Calculated properties

When Co4Ga3Sn (P4/mmm) is calculated with DFT (PBEsol), the electronic density of states near the Fermi level (within about 0.2 eV) is 0.655 states/eV per atom.
We ran MGGAC on Ta6Te3S (Amm2, orthorhombic) (P = 6 GPa) and found that its electronic density of states near the Fermi level (within about 0.2 eV) is 0.587 states/eV per atom.
When CoAg4 (Ibam, orthorhombic) (+1.5% [100] uniaxial strain, lateral dimensions fixed) is calculated with optB88-vdW, the electronic density of states near the Fermi level (within about 0.2 eV) is 0.730 states/eV per atom, the spin polarisation of the electronic states near the Fermi level is -60.94 % and the largest on-site spin moment is 1.562 μ_B.
When Pb2CuO2ClBr (I4mm) is calculated with DFT (r2SCAN), the electronic density of states near the Fermi level (within about 0.2 eV) is 0.144 states/eV per atom.
We ran DFT (r2SCAN) on PbSi4C4Sn (Cm, monoclinic) (with the lattice vectors of GeSi4C4Sn) and found that its electronic density of states near the Fermi level (within about 0.2 eV) is 0.140 states/eV per atom.
We ran OFR2 on CuRuCaSi2 (I-4m2, tetragonal) ((001) plane strained biaxially by -1%) and found that its electronic density of states near the Fermi level (within about 0.2 eV) is 0.541 states/eV per atom and its average of the two in-plane principal stresses (tension taken as positive) is -1.583 GPa.
We ran DFT (r2SCAN) on Cu3Co4 (I4/mmm, tetragonal) (-1% strain applied along the [100] axis) and found that its electronic density of states near the Fermi level (within about 0.2 eV) is 0.617 states/eV per atom, its spin polarisation of the electronic states near the Fermi level is -58.06 % and its largest on-site spin moment is 1.788 μ_B.
When HNiSe2 (Pmn21, orthorhombic) (with the lattice vectors of HNiS2) is calculated with r2SCAN+rVV10, the electronic density of states near the Fermi level (within about 0.2 eV) is 0.285 states/eV per atom.
We ran BLYP on Ni4Ca3Sr (P3m1, trigonal) and found that its electronic density of states near the Fermi level (within about 0.2 eV) is 0.772 states/eV per atom, its spin polarisation of the electronic states near the Fermi level is 4.60 % and its largest on-site spin moment is 0.141 μ_B.
We ran DFT (LDA) on SrYMg4Co2 (Amm2) and found that its electronic density of states near the Fermi level (within about 0.2 eV) is 0.827 states/eV per atom.
When Au4Zr (I4/m, tetragonal) ((001) plane strained biaxially by +2%) is calculated with r2SCAN+SOC, the electronic density of states near the Fermi level (within about 0.2 eV) is 0.318 states/eV per atom, the strain energy is 3.559 meV/atom and the average of the two in-plane principal stresses (tension taken as positive) is 1.498 GPa.
When Cd3Ag3Mg2 (P-6m2, hexagonal) (-0.8% strain applied along the [1-100] axis) is calculated with DFT (r2SCAN), the electronic density of states near the Fermi level (within about 0.2 eV) is 0.295 states/eV per atom, the strain energy is 0.433 meV/atom and the uniaxial normal stress (compression negative) is -0.749 GPa.